Simulation summary

Within MACE-MPA-0+D3(BJ) (machine-learned potential), ordered Rb2S0.5Te0.5 (R-3m) is found to have a G_Hill of 5.92 GPa, an isotropic Young's modulus in the Voigt–Reuss–Hill (VRH) scheme of 15.71 GPa, a second-order elastic constant C11 of 21.91 GPa, a second-order elastic constant C12 of 11.12 GPa, a second-order elastic constant C13 of 11.85 GPa and a second-order elastic constant C33 of 23.70 GPa.
Within MACE-MPA-0 (machine-learned potential), Ba4TeI4 (C2/m) is found to have a G_Hill of 4.65 GPa, an isotropic Young's modulus in the Voigt–Reuss–Hill (VRH) scheme of 12.19 GPa, a polycrystalline Poisson's ratio ν (Hill average) of 0.309, a speed of sound (longitudinal, polycrystalline) of 1.940 km/s, a polycrystalline transverse sound velocity of 1.020 km/s and a Debye temperature from elastic constants of 92.89 K.
ScGaAl8N10 (Cm) was studied in PET-MAD-S 1.6 (machine-learned potential), where its G_Hill equals 114.0 GPa, its isotropic Young's modulus in the Voigt–Reuss–Hill (VRH) scheme equals 284.8 GPa, its largest normal-mode wavenumber at the simulation cell's Brillouin-zone center equals 801.4 cm^-1, its excess enthalpy over a mechanical mixture of Imm2 GaAl4N5 and Imm2 ScAl4N5 equals 5.209 meV atom⁻¹, its polycrystalline Poisson's ratio ν (Hill average) equals 0.249 and its speed of sound (longitudinal, polycrystalline) equals 9.756 km/s.
Within PET-OMat-S (machine-learned potential), SrPdGa2Si (C2) is found to have a G_Hill of 29.38 GPa, an isotropic Young's modulus in the Voigt–Reuss–Hill (VRH) scheme of 76.84 GPa, a polycrystalline Poisson's ratio ν (Hill average) of 0.308, a speed of sound (longitudinal, polycrystalline) of 4.192 km/s, a polycrystalline transverse sound velocity of 2.210 km/s and a Debye temperature from elastic constants of 271.2 K.
Within PET-MAD-S 1.6 (machine-learned potential), Y6CSe3S2 (C2/m) is found to have a G_Hill of 50.69 GPa, an isotropic Young's modulus in the Voigt–Reuss–Hill (VRH) scheme of 125.5 GPa, a polycrystalline Poisson's ratio ν (Hill average) of 0.238, a speed of sound (longitudinal, polycrystalline) of 5.244 km/s, a polycrystalline transverse sound velocity of 3.074 km/s and a Debye temperature from elastic constants of 363.0 K.
Within GFN1-xTB (tight binding), Ga4Al2P3As3 (P-4m2) is found to have a G_Hill of 32.55 GPa, an isotropic Young's modulus in the Voigt–Reuss–Hill (VRH) scheme of 82.33 GPa, a second-order elastic constant C11 of 109.4 GPa, a second-order elastic constant C12 of 25.32 GPa, a second-order elastic constant C13 of 42.29 GPa and a second-order elastic constant C33 of 86.77 GPa.
Within MACE-MPA-0 (machine-learned potential), InAsP2Se6 (P2_1) (remark: doubtful: it relaxed to a cell whose proportions differ from the given one's by over 8%) is found to have a G_Hill of 3.74 GPa, an isotropic Young's modulus in the Voigt–Reuss–Hill (VRH) scheme of 9.56 GPa, a largest normal-mode wavenumber at the simulation cell's Brillouin-zone center of 455.6 cm^-1, a polycrystalline Poisson's ratio ν (Hill average) of 0.277, a speed of sound (longitudinal, polycrystalline) of 1.742 km/s and a polycrystalline transverse sound velocity of 0.967 km/s.
Mg2Cd2S3Te (P3m1) was studied in PBEsol, where its G_Hill equals 15.25 GPa, its isotropic Young's modulus in the Voigt–Reuss–Hill (VRH) scheme equals 41.60 GPa, its second-order elastic constant C11 equals 75.53 GPa, its second-order elastic constant C12 equals 43.13 GPa and its second-order elastic constant C13 equals 38.21 GPa.
Ta6VC7 (R-3m) was studied in MACE-MPA-0 (machine-learned potential), where its G_Hill equals 208.2 GPa, its isotropic Young's modulus in the Voigt–Reuss–Hill (VRH) scheme equals 523.4 GPa, its second-order elastic constant C11 equals 630.7 GPa, its second-order elastic constant C12 equals 212.4 GPa, its second-order elastic constant C13 equals 239.2 GPa and its second-order elastic constant C33 equals 586.8 GPa.
Within PET-MAD-S 1.6+D3(BJ) (machine-learned potential), MgCd2STe2 (P3m1) is found to have a G_Hill of 14.37 GPa, an isotropic Young's modulus in the Voigt–Reuss–Hill (VRH) scheme of 38.86 GPa, a second-order elastic constant C11 of 66.89 GPa, a second-order elastic constant C12 of 32.68 GPa, a second-order elastic constant C13 of 30.34 GPa and a second-order elastic constant C33 of 74.60 GPa.
Within PET-OMat-S (machine-learned potential), La3Rh2NiSn3 (P-62m) is found to have a G_Hill of 40.03 GPa, an isotropic Young's modulus in the Voigt–Reuss–Hill (VRH) scheme of 104.2 GPa, a second-order elastic constant C11 of 133.4 GPa, a second-order elastic constant C12 of 56.37 GPa, a second-order elastic constant C13 of 68.56 GPa and a second-order elastic constant C33 of 136.5 GPa.
Within SevenNet-0 (machine-learned potential), FeNiPt5 (Imm2) is found to have a G_Hill of 49.00 GPa, an isotropic Young's modulus in the Voigt–Reuss–Hill (VRH) scheme of 136.8 GPa, a largest normal-mode wavenumber at the simulation cell's Brillouin-zone center of 190.3 cm^-1, an excess enthalpy over a mechanical mixture of Immm FeNi6 and Immm FePt6 of -29.87 meV atom⁻¹, a polycrystalline Poisson's ratio ν (Hill average) of 0.396 and a speed of sound (longitudinal, polycrystalline) of 3.973 km/s.
Within PBEsol, Y3Sc2AlN6 (C2/m) is found to have a G_Hill of 122.1 GPa, an isotropic Young's modulus in the Voigt–Reuss–Hill (VRH) scheme of 301.4 GPa, a polycrystalline Poisson's ratio ν (Hill average) of 0.234, a speed of sound (longitudinal, polycrystalline) of 8.174 km/s, a polycrystalline transverse sound velocity of 4.817 km/s and a Debye temperature from elastic constants of 688.5 K.
ScZr2P (Cmcm) was studied in PET-MAD-S 1.6 (machine-learned potential), where its G_Hill equals 53.83 GPa, its isotropic Young's modulus in the Voigt–Reuss–Hill (VRH) scheme equals 133.8 GPa, its polycrystalline Poisson's ratio ν (Hill average) equals 0.243, its speed of sound (longitudinal, polycrystalline) equals 5.447 km/s, its polycrystalline transverse sound velocity equals 3.173 km/s and its Debye temperature from elastic constants equals 385.7 K.
Within PET-MAD-S 1.6 (machine-learned potential), BeCd3Se4 (P-43m) is found to have a G_Hill of 21.33 GPa, an isotropic Young's modulus in the Voigt–Reuss–Hill (VRH) scheme of 56.59 GPa, a second-order elastic constant C11 of 72.61 GPa, a second-order elastic constant C12 of 45.29 GPa, a second-order elastic constant C44 of 28.76 GPa and a polycrystalline Poisson's ratio ν (Hill average) of 0.327.
CaMg2Al2N4 (Cm) was studied in PBEsol, where its G_Hill equals 78.11 GPa, its isotropic Young's modulus in the Voigt–Reuss–Hill (VRH) scheme equals 196.1 GPa and its polycrystalline Poisson's ratio ν (Hill average) equals 0.255.